Calculated properties

With r2SCAN+rVV10, we obtain for the reaction OMe* → H2C=O* + H* (ligand's decomposition on a metal; following MeOH → OMe* + H) on clean (110) surface of Ta (1.23 nm² cell) a net charge of the reacting C atom from Bader analysis of the transition state of 0.31 e, a net charge of the reacting O atom from Bader analysis of the transition state of -1.26 e and a net charge of the reacting H atom from Bader analysis of the transition state of -0.23 e.

Calculations on the etch step (*O)3Si(CH3) + OH(g) → (*O)3Si(CH2•) + H2O(g) (OH• taking H) on α-cristobalite SiO2(101) with 4.9 single silanols per nm² (1.63 nm² cell) with r2SCAN+rVV10 (remark: charges from the smooth valence density) yield a Bader charge Q_B (reacting C, TS) of -0.75 e, a Bader charge Q_B (reacting H, TS) of 0.17 e and a Bader charge Q_B (reacting O, TS) of -0.80 e.